Simulation summary

Compound  Symmetry  System  Theory  Result
CdHgZnTe3  P3m1, #156  (11-20) face, 9.0 Å film  LDA  electron affinity χ 4.09 eV
Y3Cu2Zn4  C2/m, #12  (001) face, 15.1 Å film  HSE06  average DOS within approximately ±0.2 eV of the Fermi level 0.648 states/eV per atom
Ti2Fe3Sb2  R3m, #160  As replacing Sb (13-fold site), 1 in 8  HSE06  theoretical widest band gap in the vicinity of the Fermi level 1.724 eV; theoretical ε(lowest unoccupied) − ε(highest occupied) 1.724 eV
Co3Pd2Ni3  R3m, #160  (11-20) face, 3.8 Å film  PET-OMat-S (machine-learned potential)  surface energy 1.98 J/m2